Simulation summary

Formula & Space group & Case & Theory & Remark & Result \\
\hline
Tl$_8$Al$_4$Si$_2$Te$_3$Se$_{11}$ & P1 & - & r2SCAN+rVV10 & - & volume 30 Å³ per atom \\
W2AlB2 & Pmmn & (001) surface & r2SCAN & - & work function 3.5 eV \\
CaAl$_2$SiC$_3$ & P6$_3$mc & (10$\bar{1}$1) facet & r2SCAN & may be polar & surface energy 1.8 J/m² \\
Sr$_2$InMoO$_5$N & Cmc2$_1$ & (221) facet & r2SCAN & perhaps lowered by a distortion & surface energy 0.6 J/m² \\
Ca2MgPd13Si2 & P4mm & - & r2SCAN & - & density 8.87 g/cm³; energy above competing phases 40 meV/atom; cohesive energy 4.40 eV/atom; states at Fermi level 0.42 per eV per atom \\
WMo35N19 & Cm & - & r2SCAN & - & magnetic moment 0.0 μB per atom \\
Ga$_{37}$As$_{34}$ & P3m1 & (0001) facet & r2SCAN+rVV10 & - & surface energy 0.9 J/m² \\
Cd$_6$GeTe$_8$ & F$\bar{4}$3m & - & HSE06 & without spin-orbit coupling & computed band gap 0.2 eV \\
Pt$_{14}$CuGe & P2/m & (11$\bar{1}$) facet & r2SCAN & - & surface energy 1.8 J/m² \\
CsRh$_4$Ge$_3$ & P4/mmm & - & r2SCAN+rVV10 & - & volume 21 Å³ per atom \\
Mg2Sn5Te8 & P-3m1 & (01-16) surface & r2SCAN & - & work function 4.9 eV \\
Mn$_2$Pd & I4/mmm & - & r2SCAN & - & magnetic moment 0.0 μB per atom \\
Sr$_2$BeSi & P6$_3$/mmc & - & r2SCAN+rVV10 & - & formation energy -0.3 eV per atom \\
Zn2Sn3Ta2O13 & P-1 & - & r2SCAN & - & electronic permittivity by r2SCAN 4.36 \\
WReAlSi3 & Amm2 & - & r2SCAN & - & shear modulus 189 GPa; Young's modulus 446 GPa \\
AgCu$_2$O$_4$ & C2/m & (100) facet & r2SCAN & - & work function 6.3 eV \\